We ran r²SCAN with hybrid band edges on amorphous Si0.7Ga0.3O1.85 on SiGe (remark: a learned potential made the glass; this method failed its lab check) and found that its electron barrier is 2.395 eV and its hole barrier is 4.782 eV.

When orthorhombic Ag3Sn(100) on a hexagonal Hf2S(0001) substrate is calculated with r²SCAN+rVV10, the work of separation is 2.90 J/m², the shortest distance across is 2.82 Å and the contact potential is 0.03 eV.

When Ge(111) contacted by ZrGe2 is calculated with r²SCAN with HSE06 band edges, the electron barrier is 0.48 eV and the hole barrier is 0.17 eV.

We ran r2SCAN on Mg3La on ZnO(000-1) and found that its interface energy is -7.07 J/m².